Computed values

We ran RPBE on interphase-boundary diffusion of Zn along coincidence-matched Mo(110)/β-Si₃N₄(0001) (15:2 heterointerface supercell, azimuthal angle 19.5°, misfit strain of 3.6% and 1.5% accommodated in Si₃N₄) (remark: the same calculation in r2SCAN missed its lab check; an idealized interface) and found that its Zn_Mo–V_Mo pair migration barrier along [1̄11] is 2.72 eV, its Zn_Mo–V_Mo pair migration barrier along [11̄2] is 2.72 eV, its Zn interstitial(cy) migration barrier along [1̄11] is 2.85 eV and its Zn interstitial(cy) migration barrier along [11̄2] is 2.85 eV.

When Zn diffusion along the Σ9 (114)[1-10] symmetric tilt grain boundary in bcc Mo is calculated with RPBE (remark: the same calculation in r2SCAN missed its lab check), the Zn_Mo–V_Mo pair migration barrier along [11̄0] is 1.09 eV, the Zn_Mo–V_Mo pair migration barrier along [221̄] is 1.43 eV, the Zn interstitial(cy) migration barrier along [11̄0] is 0.93 eV and the Zn interstitial(cy) migration barrier along [221̄] is 1.79 eV.